Simulation summary

Calculations on an O atom (bonded to 3 In and 1 Ga at 1.92 to 2.39 Å) in amorphous InGaZnO4 cooled from the melt at 270 K/ps (defect-free quenched configuration #1) with r2SCAN (remark: such values missed their lab check; a learned potential made the glass) yield a ¹⁷O quadrupole coupling constant (C_Q) of 1.88 MHz and a quadrupolar asymmetry of 0.71.